DFT results

crystal	system	method	Hirshfeld charge of the CH group [e]	algebraically smallest Hirshfeld (stockholder) charge on an individual C atom not attached to H [e]	highest Hirshfeld charge among C atoms not bonded to H [e]	least positive Hirshfeld charge at a single F center [e]	most positive stockholder (Hirshfeld) charge of any F atom [e]
gaseous c-C5HF7	name: 1,3,3,4,4,5,5-heptafluorocyclopentene	ωB97X-D3(BJ)	0.03	0.08	0.15	-0.08	-0.04